DFT results

Task: estimate the transition-state theory on HSE06-D3(BJ)//r2SCAN+rVV10 result for the reaction O-H* + PH2(tBu) → O-PH(tBu)* + H2 (PH2(tBu) = (tert-butyl)phosphine) on OH-terminated amorphous HfO2 (6.7 OH nm⁻²) (at a gas pressure of 10 Pa, in a 1.19 nm² simulation cell) (remark: r2SCAN+rVV10 missed its lab check on sticking probabilities; one patch of a glass that a learned potential made; other bonds change too; with estimated vibrations).
Answer: Ea(from adsorbed state, 250 °C) in the Arrhenius rate law 2.16 eV, log10 of the rate constant from the adsorbed state in s⁻¹ at 250 °C -9.2, log10(k_rev/s⁻¹) at 250 °C 8.8 and lg of the reactive collision probability at the surface at 250 °C -15.5

Q: What does transition-state theory on ωB97M-V//r2SCAN+rVV10 give for the reaction O-H* + MoO2Cl2 → O-MoO2Cl* + HCl at a full inhibitor layer of (dimethylamino)trimethylsilane (bound by SiMe3(NMe2) + H* → SiC3H9* + C2H7N; 2.5 per nm²), less one molecule per cell, on α-cristobalite SiO2(101) with 4.9 Q³ silanols per nm² (at a gas pressure of 10 Pa, in a 1.63 nm² simulation cell) (remark: not checked against measurements; with estimated vibrations)?
A: The Ea(from adsorbed state, 400 °C) in the Arrhenius rate law is 0.95 eV, the log10 of the rate constant from the adsorbed state in s⁻¹ at 400 °C is 6.1, the log10(k_rev/s⁻¹) at 400 °C is 9.2 and the lg of the reactive collision probability at the surface at 400 °C is -6.5.

Q: What does transition-state theory on r2SCAN+rVV10 give for the reaction Mo(NMe2)4 → C8H23MoN4* + H* (by C-H scission; Mo(NMe2)4 = tetrakis(dimethylamido)molybdenum) on bare W(110) (1.13 nm² cell, gas at 10 Pa) (remark: this method missed its lab check on sticking probabilities; a lower, reacted state exists; other bonds change too; the adsorbed molecule has a nearly broken bond; with estimated vibrations)?
A: The Ea(from adsorbed state, 250 °C) in the Arrhenius rate law is 0.42 eV, the log10(A / s⁻¹) for the reaction from the adsorbed state at 250 °C is 13.0 and the log10 of the rate constant from the adsorbed state in s⁻¹ at 250 °C is 9.0.

Q: What does transition-state theory on HSE06-D3(BJ)//r2SCAN+rVV10 give for the reaction [C4H10O3Si]H* + MoO2Cl2 → [C4H10O3Si]MoO2Cl* + HCl at a full inhibitor layer of butyltrihydroxysilane (bound by Si(nBu)(OH)3 + NH2* → SiC4H11O3* + NH3; 3.4 per nm²) on amorphous Si3N4 with surface densities of 4.3 NH2 and 4.3 NH per nm² (at a gas pressure of 10 Pa, in a 1.16 nm² simulation cell) (remark: not checked against measurements; an unconfirmed saddle; its edge-sharing tetrahedra may be unusually reactive; one patch of a glass that a learned potential made; the slab has a lower form; with estimated vibrations)?
A: The Ea(from adsorbed state, 400 °C) in the Arrhenius rate law is 0.67 eV, the log10 of the rate constant from the adsorbed state in s⁻¹ at 400 °C is 8.2 and the lg of the reactive collision probability at the surface at 400 °C is -5.5.

Q: What does transition-state theory on r2SCAN+rVV10 give for the reaction O-H* + MoO2Cl2 → O-MoO2Cl* + HCl at a full inhibitor layer of (diethylamino)trimethylsilane (bound by SiMe3(NEt2) + H* → SiC3H9* + C4H11N; 2.7 per nm²), less one molecule per cell, on OH-terminated amorphous Al2O3 (7.2 OH nm⁻²) (at a gas pressure of 10 Pa, in a 1.11 nm² simulation cell) (remark: not checked against measurements; one patch of a glass that a learned potential made; the slab has a lower form; with estimated vibrations)?
A: The Ea(from adsorbed state, 400 °C) in the Arrhenius rate law is 1.18 eV, the log10(A / s⁻¹) for the reaction from the adsorbed state at 400 °C is 13.2, the log10 of the rate constant from the adsorbed state in s⁻¹ at 400 °C is 4.4, the log10(k_rev/s⁻¹) at 400 °C is 8.7, the Arrhenius activation energy of the gaseous product's desorption step, 400 °C is 0.37 eV and the log10 A (s⁻¹) for desorption of the gaseous product at 400 °C is 15.6.

Task: estimate the transition-state theory on rev-vdW-DF2//r2SCAN+rVV10 result for the reaction O-H* + MoO2Cl2 → O-MoO2Cl* + HCl on OH-terminated amorphous TiO2 (4.1 OH nm⁻²) (at a gas pressure of 10 Pa, in a 1.46 nm² simulation cell) (remark: this method missed its lab check on sticking probabilities; a higher saddle may lie on the way; one patch of a glass that a learned potential made).
Answer: Ea(from adsorbed state, 250 °C) in the Arrhenius rate law 0.32 eV, log10 of the rate constant from the adsorbed state in s⁻¹ at 250 °C 10.4, log10(k_rev/s⁻¹) at 250 °C 10.7 and lg of the reactive collision probability at the surface at 250 °C 0.0

Q: What does transition-state theory on rev-vdW-DF2//r2SCAN+rVV10 give for the reaction MoCl5 → MoCl4* + Cl* at a full inhibitor layer of butanethiol (bound by BuSH → C4H9S* + ½ H2; 5.7 per nm²) on clean ruthenium (0001) surface (at a gas pressure of 10 Pa, in a 1.57 nm² simulation cell) (remark: not checked against measurements; each molecule is taken to wait as the bound ion; from a constrained structure, not a true saddle; its electronic state is in doubt; the adsorbed precursor is ionized, so this holds only at about one per cell; the inhibitors move aside, over an unknown barrier; the top may be a constrained point on the way into the layer; with estimated vibrations)?
A: The Ea(from adsorbed state, 400 °C) in the Arrhenius rate law is 2.73 eV and the log10 of the rate constant from the adsorbed state in s⁻¹ at 400 °C is -8.0.

Q: What does transition-state theory on optB88-vdW//r2SCAN+rVV10 give for the reaction MoCp2H2 → MoH(C5H5)2* + H* (MoCp2H2 = bis(cyclopentadienyl)dihydridomolybdenum) on bare Mo(110) (1.12 nm² cell, gas at 10 Pa) (remark: r2SCAN+rVV10 missed its lab check on sticking probabilities; a lower path may exist; the adsorbed molecule has a nearly broken bond; the saddle may be that of another motion)?
A: The Ea(from adsorbed state, 250 °C) in the Arrhenius rate law is 0.27 eV and the log10 of the rate constant from the adsorbed state in s⁻¹ at 250 °C is 10.3.

Q: What does transition-state theory on r2SCAN+rVV10 give for the reaction Mo(cht)(CO)3 → Mo(cht)(CO)2* + CO* (Mo(cht)(CO)3 = tricarbonyl(cycloheptatriene)molybdenum) at a full inhibitor layer of acetic acid (bound by AcOH → C2H3O2* + ½ H2; 5.6 per nm²), less one molecule per cell, on bare TiN(100) slab (at a gas pressure of 10 Pa, in a 1.78 nm² simulation cell) (remark: not checked against measurements; a higher saddle may lie on the way; from a constrained structure, not a true saddle; with estimated vibrations)?
A: The Ea(from adsorbed state, 250 °C) in the Arrhenius rate law is 1.00 eV, the log10(A / s⁻¹) for the reaction from the adsorbed state at 250 °C is 13.1, the log10 of the rate constant from the adsorbed state in s⁻¹ at 250 °C is 3.5, the log10(k_rev/s⁻¹) at 250 °C is 11.3 and the log10 of the forward turnover frequency in s⁻¹ at 250 °C, neglecting the reverse reaction is -1.2.

Q: What does transition-state theory on HSE06-D3(BJ)//r2SCAN+rVV10 give for the reaction [C6H6N]* + Ru(tmm)(CO)3 → [C6H6N]Ru(tmm)(CO)2* + CO (Ru(tmm)(CO)3 = tricarbonyl(trimethylenemethane)ruthenium) at a full inhibitor layer of aniline (bound by aniline + OH* → C6H6N* + H2O; 2.3 per nm²) on hydroxylated monoclinic ZrO2 (-111) surface with a bridging OH density of 4.5 nm⁻² (at a gas pressure of 10 Pa, in a 1.33 nm² simulation cell) (remark: not checked against measurements; an unconfirmed saddle; with estimated vibrations)?
A: The Ea(from adsorbed state, 250 °C) in the Arrhenius rate law is 2.01 eV, the log10 of the rate constant from the adsorbed state in s⁻¹ at 250 °C is -6.3, the log10(k_rev/s⁻¹) at 250 °C is 8.4 and the lg of the reactive collision probability at the surface at 250 °C is -15.3.

Q: What does transition-state theory on HSE06-D3(BJ)//r2SCAN+rVV10 give for the reaction Si-H* + HfCl4 → Si-Cl* + HfHCl3 on Si(100)-2×1:H, with a single H on every dimer atom (at a gas pressure of 10 Pa, in a 1.18 nm² simulation cell) (remark: r2SCAN+rVV10 missed its lab check on sticking probabilities)?
A: The Ea(from adsorbed state, 250 °C) in the Arrhenius rate law is 1.13 eV, the log10 of the rate constant from the adsorbed state in s⁻¹ at 250 °C is 1.1, the log10(k_rev/s⁻¹) at 250 °C is 10.1 and the lg of the reactive collision probability at the surface at 250 °C is -9.8.